Formula & Space group & Case & Method & Remark & Result \\
\hline
4H-SiC & - & P incorporated on the Si sublattice next to an O interstitial defect (P$_{Si}$–O$_{i}$), charge-state-specific ground-state geometry & DD-r²SCAN & not checked against measurements & relaxation volume (charge +1, Fermi level at the valence band top) 7.1 Å³; relaxation volume (charge +1, Fermi level at the conduction band bottom) 7.6 Å³; slope of the formation energy with tensile biaxial strain in the (001) plane (charge +1, Fermi level at the valence band top) -22 meV/%; slope of the formation energy with tensile strain under uniaxial stress along [100] (charge +1, Fermi level at the valence band top, minimum over orientations) -32 meV/%; slope of the formation energy with tensile strain under uniaxial stress along [100] (charge +1, Fermi level at the valence band top, maximum over orientations) 24 meV/% \\
α-quartz SiO$_2$ & - & Li interstitial defect (Li$_{i}$), minimum-energy geometry along the jump path & HSE06 & not checked against measurements & relaxation volume (charge +1, Fermi level at the valence band top) 4.4 Å³; relaxation volume (charge +1, Fermi level at the conduction band bottom) 21.2 Å³ \\
diamond cubic Si & Fd$\bar{3}$m, No. 227 & substitutional Rh atom (RhSi), charge-state-specific ground-state geometry & HSE06 & - & relaxation volume (charge +1, Fermi level at the valence band top) -3.4 Å³; relaxation volume (charge +1, Fermi level at the conduction band bottom) -6.2 Å³; slope of the formation energy with tensile biaxial strain in the (001) plane (charge +1, Fermi level at the valence band top) 26 meV/%; slope of the formation energy with tensile strain under uniaxial stress along [110] (charge +1, Fermi level at the valence band top) 12 meV/% \\
alpha-Al$_2$O$_3$ & - & Co incorporated on the Al sublattice (CoAl), charge-state-specific ground-state geometry & DD-r²SCAN & not checked against measurements & relaxation volume (charge +1, Fermi level at the valence band top) -0.1 Å³; relaxation volume (charge +1, Fermi level at the conduction band bottom) 8.0 Å³ \\
zinc-blende GaAs & F$\bar{4}$3m, No. 216 & As-on-Ga antisite next to a H interstitial defect (As$_{Ga}$–H$_{i}$), charge-state-specific ground-state geometry & HSE06 & - & relaxation volume (charge +1, Fermi level at the valence band top) 11.7 Å³; relaxation volume (charge +1, Fermi level at the conduction band bottom) 30.6 Å³; slope of the formation energy with tensile biaxial strain in the (001) plane (charge +1, Fermi level at the valence band top) -61 meV/%; slope of the formation energy with tensile strain under uniaxial stress along [110] (charge +1, Fermi level at the valence band top, minimum over orientations) -55 meV/%; slope of the formation energy with tensile strain under uniaxial stress along [110] (charge +1, Fermi level at the valence band top, maximum over orientations) -4 meV/% \\
monoclinic HfO$_{2}$ & - & Tc-on-Hf substitution, in its lowest form at each charge & DD-r²SCAN & not checked against measurements & relaxation volume (charge 0) -0.9 Å³ \\
β-Ga$_2$O$_3$ & - & Hg incorporated on the Ga sublattice (HgGa), charge-state-specific ground-state geometry & r²SCAN & not checked against measurements & relaxation volume (charge -1, Fermi level at the valence band top) 13.9 Å³; relaxation volume (charge -1, Fermi level at the conduction band bottom) 6.7 Å³; slope of the formation energy with tensile biaxial strain in the (001) plane (charge -1, Fermi level at the valence band top) -252 meV/%; slope of the formation energy with tensile strain under uniaxial stress along [100] (charge -1, Fermi level at the valence band top) -50 meV/% \\
2H-AlN & - & Ta incorporated on the Al sublattice (TaAl), charge-state-specific ground-state geometry & HSE06 & not checked against measurements & relaxation volume (charge 0) 7.0 Å³; slope of the formation energy with tensile biaxial strain in the (001) plane (charge 0) -231 meV/%; slope of the formation energy with tensile strain under uniaxial stress along [100] (charge 0) -82 meV/% \\
beta-Si$_3$N$_4$ & P6$_3$/m, No. 176 & P incorporated on the Si sublattice (PSi), charge-state-specific ground-state geometry & HSE06 & not checked against measurements & relaxation volume (charge -1, Fermi level at the valence band top) 2.0 Å³; relaxation volume (charge -1, Fermi level at the conduction band bottom) -0.2 Å³; slope of the formation energy with tensile biaxial strain in the (001) plane (charge -1, Fermi level at the valence band top) -160 meV/%; slope of the formation energy with tensile strain under uniaxial stress along [100] (charge -1, Fermi level at the valence band top, minimum over orientations) -73 meV/%; slope of the formation energy with tensile strain under uniaxial stress along [100] (charge -1, Fermi level at the valence band top, maximum over orientations) 1 meV/% \\
β-NiAl & - & Zn incorporated on the Al sublattice (ZnAl) & r²SCAN & not checked against measurements & relaxation volume -0.3 Å³; slope of the formation energy with tensile biaxial strain in the (001) plane 3 meV/%; slope of the formation energy with tensile strain under uniaxial stress along [100] 1 meV/% \\
InGaZnO4 & P2/m & Hf on In's site next to a vacancy of Zn, with its cations ordered, in its lowest form at each charge & HSE06 & not checked against measurements & relaxation volume (charge -1, Fermi level at the valence band top) -2.2 Å³; relaxation volume (charge -1, Fermi level at the conduction band bottom) -5.9 Å³; slope of the formation energy with tensile biaxial strain in the (001) plane (charge -1, Fermi level at the valence band top) -93 meV/%; slope of the formation energy with tensile strain under uniaxial stress along [100] (charge -1, Fermi level at the valence band top) -48 meV/% \\
monoclinic ZrO$_2$ & P2$_1$/c, No. 14 & Mn interstitial defect (Mn$_{i}$), minimum-energy geometry along the jump path & HSE06 & a rival form or path lies close; not checked against measurements & relaxation volume (charge +3, Fermi level at the valence band top) 9.5 Å³; relaxation volume (charge +3, Fermi level at the conduction band bottom) 7.8 Å³ \\
PtAl$_2$ & Fm$\bar{3}$m, No. 225 & N interstitial defect (N$_{i}$), energetically preferred site, N with 4 Al and 1 Pt neighbors & r²SCAN & rough, from a coarse k-mesh & relaxation volume 7.2 Å³ \\
PdSi & Pnma, No. 62 & missing Pd atom (VPd) & r²SCAN & - & relaxation volume (192-site supercell) -6.8 Å³; distance from the vacant site to the nearest Si atom 2.26 Å \\
Al$_3$Sc & Pm$\bar{3}$m, No. 221 & Ag incorporated on the Al sublattice (AgAl) & r²SCAN & - & relaxation volume (216-site supercell) 2.3 Å³; distance from the defect atom to the nearest Al atom 2.87 Å; Bader charge of the Ag defect atom -1.28 e \\
C & Fd-3m & N on C's site next to O on C's site, in its lowest form at each charge & HSE06 & - & relaxation volume (charge 0) 3.7 Å³; slope of the formation energy with tensile biaxial strain in the (001) plane (charge 0, minimum over orientations) -257 meV/%; slope of the formation energy with tensile biaxial strain in the (001) plane (charge 0, maximum over orientations) -53 meV/%; slope of the formation energy with tensile strain under uniaxial stress along [110] (charge 0, minimum over orientations) -168 meV/%; slope of the formation energy with tensile strain under uniaxial stress along [110] (charge 0, maximum over orientations) 106 meV/% \\